Calculated properties

| formula | symmetry | case | functional | remark | result |
|---|---|---|---|---|---|
| β-Si3N4(0001) with 6.0 NH2 and 6.0 NH per nm² | - | band of the Si-N stretch of NH2 bonded to Si (mixed with the motion of the slab's own bonds; 6 modes per cell) at the reacting site before the step N-MoF5* + N2H4 → N-MoF4(NHNH2)* + HF (earlier: MoF6 binds at N-H and loses F as HF; one surface proton had also moved), 1.5 nm² cell | r2SCAN+rVV10 | less sure, as it couples to atoms that were held | share of the named motion in the band 73 % |
| Cl-covered Pd(100) at a coverage of 0.8 Cl atoms/nm², starting from the clean surface | - | 1.21 nm² cell | r2SCAN+rVV10 | from a provisional projection; its electronic state is in doubt; r2SCAN+rVV10's magnetism here may be an artefact | mean ICOHP of the intact back bonds to Pd before the modification (surface Pd bonded to 1 Cl of the added atoms) -0.94 eV; mean ICOHP of the intact back bonds to Pd after the modification (surface Pd bonded to 1 Cl of the added atoms) -0.86 eV |
| ordered Hf0.5Zr0.5O2 | #7 | strontium–carbon complex (Sr_Hf–C_O), polar orthorhombic phase, Hf and Zr in alternate (001) planes, charge +1, spin 1/2, on the O site with 2 Hf and 2 Zr at a mean 2.19 Å, about C1 symmetry | DD-PBE0 on HSE06 geometries | this charge is never the stable one | net spin on all the C atoms 0.56 electrons; net spin on all the Hf atoms 0.06 electrons; net spin on all the O atoms 0.27 electrons; net spin on all the Sr atoms 0.00 electrons; net spin on all the Zr atoms 0.11 electrons |
| amorphous Ga-Zn oxide (Ga:Zn = 1:2) | - | Zn atom (bonded to 4 O; 2.77 Å from the defect) at an O vacancy holding one H (charge -1; as H on metal; the missing O was bonded to 1 Ga and 3 Zn; nearest metals Zn at 1.7 Å, Ga at 1.9 Å, Zn at 1.9 Å, Zn at 2.0 Å and Zn at 3.5 Å) | r2SCAN | not checked against measurements; a learned potential made the glass; it may ionize in a larger cell; metals trap two of the electrons, and in HSE06 such forms are almost never as stable as charge +1; without the cell's charged background, about 0.2 eV higher per unit of positive charge; with the core hole its sign may differ | initial-state Zn 1s binding-energy shift (relative to its element's mean in the defect-free film) -0.53 eV; initial-state Zn 1s binding-energy shift (relative to the same atom without the defect) 0.01 eV |
| reaction CH3OH* → CH3* + OH* on Rh(111) precovered with 1.3 hfac per nm² | - | 1.57 nm² cell, hfac: hexafluoroacetylacetonate | r2SCAN+rVV10//rev-vdW-DF2 | not checked against measurements; the slab's lower magnetic state isn't used | reaction energy (each species adsorbed separately) -0.15 eV |
| HF2⁻-mediated Si–N bond breaking in the SiF3-N(SiH3)2 cluster model of silicon nitride in water | - | no further explicit waters, etchant at 1 mol/L, associative path | ωB97M-V/C-PCM//B3LYP-D4 | this method missed its lab check; with so few waters the barrier may be far off; ωB97M-V's Si-N barriers are far below those from measured etch rates | Gibbs energy barrier at 25 °C (largest rise from the reactants or any minimum reached first) 54.6 kJ/mol; log10 of the Eyring rate per bond in s⁻¹ (25 °C, 1 mol/L of etchant) 3.2 |
| tetragonal ordered In0.5Al0.5P | #115 | ruthenium substituting for aluminum (Ru_Al) | HSE06 | a charge may not be stable | lowest stable charge -2 e |
| 3C-SiC | F-43m | S on C's site, charge +1, 1 unpaired electron | r2SCAN | - | distance from S to Si (the 4 nearest Si) 2.19 Å |
| amorphous In-Zn-O with In:Zn = 1:3 | - | O atom (bonded to 1 In and 3 Zn; 2.18 Å from the defect) at an O vacancy holding two H (charge 0; as two H on metals; the missing O was bonded to 1 In and 3 Zn; nearest metals In at 2.0 Å, Zn at 2.1 Å, Zn at 2.1 Å, Zn at 2.3 Å and In at 3.3 Å) | HSE06 on r2SCAN geometries | such values missed their lab check; a learned potential made the glass | quadrupole coupling C_Q of ¹⁷O -1.65 MHz |
| Ti2AlN | P63/mmc | Ge on N's site | RPBE on r2SCAN geometries | not checked against measurements | solution energy (against bulk Ge and N2) 5.63 eV |
| amorphous In-Ga oxide (In:Ga = 2:1) | - | O atom (bonded to 4 In; 2.73 Å from the defect) at an O vacancy holding one H (charge +1; as H on metal; the missing O was bonded to 4 In; nearest metals In at 2.1 Å, In at 2.1 Å, In at 2.4 Å, In at 2.5 Å and Ga at 3.4 Å) | r2SCAN | such values missed their lab check; a learned potential made the glass | quadrupole coupling C_Q of ¹⁷O 3.66 MHz; field-gradient asymmetry η 0.66 |
| bare Co(0001) surface | - | surface Co atom (bonded to 9 Co, and to Ta of the adsorbate; 0.2 Å below the adsorbate-free surface's top heavy atom) beside the adsorbed product of the step TaCl5 → TaCl4* + Cl*, coverage 1.19 per nm² | r2SCAN ΔSCF on r2SCAN+rVV10 geometries | its lab check passed, but had no case like this; the product may have lower forms; about the mean of a spin-split line | core-level Co 2p3/2 binding-energy shift (relative to the substrate's own line) 0.29 eV; initial-state part of the Co 2p3/2 shift (relative to the substrate's own line) 0.10 eV; final-state (screening) part of the Co 2p3/2 shift (relative to the substrate's own line) 0.19 eV |